Formula, System, Method, Remark, Result
AlN in the sodium chloride structure with Si occupying 4.17% of the cation positions and C occupying 4.17% of the anion positions, "no applied stress, one SQS realization with cell contents Al46Si2C2N46", LDA, the same calculation in r2SCAN+rVV10 missed its lab check, energy relative to the wurtzite phase 242.6 meV per formula unit
non-crystalline Ga-Zn oxide of metal composition Ga:Zn = 1:2, "O atom (bonded to 1 Ga and 2 Zn; 3.36 Å from the defect) at an O vacancy (charge +2; the missing O was bonded to 3 Zn; nearest metals Zn at 2.1 Å, Zn at 2.7 Å, Zn at 2.7 Å, Ga at 3.2 Å and Zn at 3.3 Å)", r²SCAN, such values missed their lab check; a learned potential made the glass; includes a lasting rearrangement of the glass, NQCC C_Q for ¹⁷O 6.18 MHz; quadrupolar asymmetry 0.76